crystal, symmetry, system, method, mean lattice thermal conductivity at 300 K [W/(m K)], lattice thermal conductivity across the c axis at 300 K [W/(m K)], lattice thermal conductivity along the c axis at 300 K [W/(m K)], mean lattice thermal conductivity at 300 K with a single isotope of each element [W/(m K)]
Mg3ZnSe4, R-3m, pressure: 5 GPa, r²SCAN, 2.889, 2.823, 3.022, 2.941